Calculated properties

Crystal	Method	Remark	Activation energy from the adsorbed reactant [eV]
the reaction CH3CHCH3* → CH3CCH3* + H* on N/Ti-terminated TiN(100)	optB88-vdW//rev-vdW-DF2	the same calculation in rev-vdW-DF2 missed its lab check	1.75
PF(a) → F(a) + P(a) dissociation step on the Al/Rh-terminated RhAl(110) facet	r2SCAN+rVV10//rev-vdW-DF2	the same calculation in rev-vdW-DF2 missed its lab check; the path may rise further; only an estimate, as no saddle converged	0.21